Simulation summary

Ir₆Zn₅Si (space group Immm, No. 71)
functional: r²SCAN
electrons per atom (filled shells, Ir 5d): 8.4
band centre from the Fermi level (filled shells, Ir 5d): -2.65 eV
electrons per atom (filled shells, Zn 3d): 10
band centre from the Fermi level (filled shells, Zn 3d): -6.99 eV
electrons per atom (filled shells, Si 3p): 2.9
band centre from the Fermi level (filled shells, Si 3p): -5.21 eV

PdAuZn (space group Cm, No. 8)
functional: r²SCAN
bulk modulus: 154 GPa

Ti₆NbRu₅ (space group Immm, No. 71)
functional: r²SCAN
states at the Fermi level per eV per atom of its element (Ti 3d): 0.52
states at the Fermi level per eV per atom of its element (Nb 4d): 1.69
states at the Fermi level per eV per atom of its element (Ru 4d): 0.38

YVNi₂Sn₂ (space group Pmn2₁, No. 31)
functional: r²SCAN
energy above hull: 43 meV/atom
cohesive energy: 4.53 eV/atom
density: 7.27 g/cm³
formation energy with spin-orbit coupling: -0.426 eV/atom

LaYbSn (space group I4/mmm)
functional: r²SCAN
states at the Fermi level per eV per atom of its element (La 5d): 0.49
states at the Fermi level per eV per atom of its element (La 4f): 0.031
states at the Fermi level per eV per atom of its element (Yb 5d): 0.090
states at the Fermi level per eV per atom of its element (Yb 4f): 0.34
states at the Fermi level per eV per atom of its element (Sn 5s): 0.002
states at the Fermi level per eV per atom of its element (Sn 5p): 0.13

Sc₂BiP (space group R3̄m, No. 166)
functional: r²SCAN
quadrupole coupling size (Bi): 165 MHz
highest NQR line (Bi): 27.5 MHz
field gradient Vzz (P): -0.47 ×10²¹ V/m²
field gradient's asymmetry (P): 0.00

La2MnPd4As3 (space group P-4m2)
functional: r²SCAN
magnetic moment: 0.00 μB per atom

Ta2MoFe (space group Fm-3m)
functional: r²SCAN
nearest neighbours (Ta–Fe): 2.72 Å
nearest neighbours (Ta–Mo): 2.72 Å

K3U3GeS8 (space group R-3m)
functional: HSE
calculated least direct gap: 0.89 eV

Sr₂In₇ (space group P3̄m1, No. 164)
functional: r²SCAN
resistivity times mean free path along worst axis: 30.6 ×10⁻¹⁶ Ω m²

Y₂Pd₅Ag (space group Pbam, No. 55)
functional: r²SCAN
formation energy: -0.83 eV per atom

Ba₃PbFe₂O₉ (space group P3̄m1, No. 164)
functional: r²SCAN+U
nearest neighbours (Fe–O): 1.95 Å
nearest neighbours (Pb–O): 2.15 Å
nearest neighbours (Ba–O): 2.84 Å

HfNbMnFe (space group P4mm, No. 99)
functional: r²SCAN
sizes of spin moments (with spin-orbit coupling, Nb): 0.19 μB
sizes of spin moments (with spin-orbit coupling, Fe): 1.20 μB

Ba₂Cu₂RhO₆ (space group C2/m, No. 12)
functional: r²SCAN+U
site moments (Cu): 0.46 μB
site moments (Rh): 0.71 μB

hexagonal gadolinium disilicide
functional: r²SCAN
elastic constant (C11): 137 GPa
elastic constant (C12): 102 GPa
elastic constant (C13): 45.1 GPa
elastic constant (C33): 146 GPa
elastic constant (C44): 65.2 GPa

LaPd₂H₃ (space group Cc, No. 9)
functional: HSE
calculated least direct gap: 1.54 eV
calculated band gap with spin-orbit coupling: 1.42 eV

ScNi₁₂B₆ (space group R3̄m, No. 166)
functional: r²SCAN
plasma frequency: 3.23 eV
rms Fermi velocity: 2.86 ×10⁵ m/s
resistivity times mean free path: 14.2 ×10⁻¹⁶ Ω m²
lowest plasma frequency: 3.14 eV
highest plasma frequency: 3.39 eV
resistivity times mean free path along best axis: 12.6 ×10⁻¹⁶ Ω m²

Ba2CaAs2 (space group P21/c)
functional: r²SCAN+rVV10
energy above hull: 4 meV/atom
cohesive energy: 3.94 eV/atom
density: 4.39 g/cm³

Dion–Jacobson rubidium lanthanum tantalate
functional: r²SCAN
bulk over shear modulus: 2.73
longitudinal sound speed: 4.34 km/s
transverse sound speed: 2.15 km/s
mean sound speed: 2.42 km/s
Debye temperature: 290 K
minimum lattice thermal conductivity: 0.78 W/(m K)

Pb₃SnBr₈ (space group R3̄m, No. 166)
functional: r²SCAN shifted to the HSE06 gap + SOC
calculated onset above band gap: 0.44 eV
onset of direct absorption at 10 per μm: 3.61 eV
direct absorption at 589 nm: 0.00 per μm
efficiency of an ideal solar cell 0.5 μm thick by direct absorption: 7.3 %

MgCoZn₁₂ (space group C2/m, No. 12)
functional: r²SCAN
permittivity at 633 nm (ε1): -5.0
permittivity at 633 nm (ε2): 41

LaRhS₃ (space group Pnma, No. 62)
functional: r²SCAN
electrons per atom (filled shells, La 5d): 1.8
electrons per atom (filled shells, La 4f): 0.2
band centre from the valence band top (filled shells, La 4f): -2.17 eV
electrons per atom (filled shells, Rh 4d): 7.8
band centre from the valence band top (filled shells, Rh 4d): -2.71 eV
electrons per atom (filled shells, S 3p): 4.5

LaY₃Ti₄O₁₂ (space group Pm, No. 6)
functional: r²SCAN+U
electrons per atom (filled shells, Ti 3d): 2.1
band centre from the valence band top (filled shells, Ti 3d): -3.63 eV
electrons per atom (filled shells, O 2p): 5.0
band centre from the valence band top (filled shells, O 2p): -4.93 eV

V₂Pd₉Au (space group P4/mmm, No. 123)
functional: r²SCAN
mean Bader charge (V): 1.30 e
mean Bader charge (Pd): -0.27 e
mean Bader charge (Au): -0.22 e